With r2SCAN, we obtain for Mg2Ir2Li3Zn intermetallic (C222, #21) an avg. distance from Li to its 12 NNs of 2.722 Å. With r2SCAN, we obtain for LiCdTi2Al2Ga2 (Fmm2, #42) an avg. distance from Li to its 12 NNs of 2.814 Å. With r2SCAN, we obtain for Au4Ag2Li3 intermetallic (C2/m, #12) an avg. distance from Li to its 12 NNs of 2.847 Å. Calculations on LiAgCu16 intermetallic (C2/m, #12) with r2SCAN yield an avg. distance from Li to its 12 NNs of 2.565 Å and an avg. distance from Ag to its 12 NNs of 2.607 Å. With r2SCAN, we obtain for LiMgCu12Al2 intermetallic (Imm2, #44) an avg. distance from Li to its 12 NNs of 2.568 Å.